First-principles data

With r²SCAN, we obtain for Mg3Hg3Se5Te [P3m1] (same cell size and shape as Cd3Hg3Se5Te) a K_0 of 39 GPa. With PET-MAD-S 1.6 (machine-learned potential), we obtain for MgZrRuRh [P-43m] a K_0 of 134 GPa. With SevenNet-0 (machine-learned potential), we obtain for ordered Zr0.2Ti0.8N [I4/mmm] a K_0 of 291 GPa. Calculations on WCo7 [I4/mmm] with PET-OMat-S (machine-learned potential) yield a K_0 of 190 GPa. With EAM (force field), we obtain for CoAg5Al [I4mm] a K_0 of 111 GPa. With EAM (force field), we obtain for Pd5Pt4 [C2/m] a K_0 of 268 GPa. With PET-OMat-S (machine-learned potential), we obtain for TaTi2C [Cmmm] a K_0 of 155 GPa. Calculations on MgCdZn4O6 [P3m1] with SevenNet-l3i5 (machine-learned potential) yield a K_0 of 122 GPa. Calculations on V2Nb7 [C2/m] (at 2 GPa) with r²SCAN yield a K_0 of 182 GPa. Calculations on HfV6P4 [P-6m2] (same cell size and shape as HfCr6P4) with r²SCAN yield a K_0 of 294 GPa. Calculations on ZrTaSnSe6 [Cm] with r2SCAN+rVV10 yield a K_0 of 34 GPa. Calculations on HgMg2Zn2STe4 [P1] with SevenNet-0 (machine-learned potential) yield a K_0 of 40 GPa.